Calculated properties

orthorhombic MgSnS2 (space group Pmmm) was studied in PET-OMat-S (machine-learned potential) (remark: without LO-TO splitting), where its highest optical phonon frequency at Γ equals 304 1/cm.
tetragonal Mg5RhZn (space group P4/mmm) was studied in PBEsol (remark: without LO-TO splitting), where its highest optical phonon frequency at Γ equals 301 1/cm.
Within PBEsol, tetragonal CsNa2AsSe4 (space group I-42m) (remark: without LO-TO splitting) is found to have a highest optical phonon frequency at Γ of 286 1/cm.
Within PET-MAD-S 1.6 (machine-learned potential), tetragonal CdHf2Mo (space group P4/mmm) (remark: without LO-TO splitting) is found to have a highest optical phonon frequency at Γ of 206 1/cm.
rhombohedral Zn2SbFe3O8 (space group R-3m) was studied in PET-OMat-S (machine-learned potential) (remark: without LO-TO splitting), where its highest optical phonon frequency at Γ equals 624 1/cm.
cubic Hf2Co6B (space group Fm-3m) was studied in PBEsol (remark: without LO-TO splitting), where its highest optical phonon frequency at Γ equals 672 1/cm.
Au5In (space group P4/mmm) was studied in PBEsol (remark: without LO-TO splitting), where its highest optical phonon frequency at Γ equals 147 1/cm.
Within BEEF-vdW, GeGaSbSe (space group P3m1) (remark: without LO-TO splitting) is found to have a highest optical phonon frequency at Γ of 270 1/cm.